Computed values

Q: What does r2SCAN give for tetragonal InCuTiMg [P4mm]?
A: The average spin moment per Ti atom including induced moments is 0.98 Bohr magnetons.

Task: estimate the r²SCAN+rVV10 result for Tb7MnBr12 [R-3].
Answer: average spin moment per Mn atom including induced moments 2 Bohr magnetons

Q: What does r2SCAN give for orthorhombic Ga2MnAsO8 [Cmmm]?
A: The average spin moment per Mn atom including induced moments is 2.24 Bohr magnetons.

Q: What does r²SCAN+U+rVV10 give for orthorhombic CH7ClCuN2O6 [Pnma]?
A: The average spin moment per Cu atom including induced moments is 1 Bohr magnetons.